Calculated properties

| Formula | Case | Method | Remark | Passivation reaction energy referenced to H2 molecules, with the Fermi level at mid-gap of amorphous InGaZnO4 (negative = exothermic) [eV] |
|---|---|---|---|---|
| B in place of Si with additional H near the interface of amorphous SiO2 atop amorphous InGaZnO4 in model 2 | d_int = 3.0 Å (in a-SiO2, from interface #1) | HISS | one site in one model; includes a wider rearrangement of the stack; not checked against measurements | -2.84 |
| an O vacancy with added 2 H near the interface of amorphous Al2O3 on amorphous InGaZnO4 | 1.4 Å into the amorphous Al2O3 from interface 2 | HISS | one site in one model; a nearby site is lower; a lower state of another sort isn't counted; a lower structure may be missing; the passivant doesn't stay bonded at the defect; includes a wider rearrangement of the stack; an unsure charge correction; not checked against measurements | -3.57 |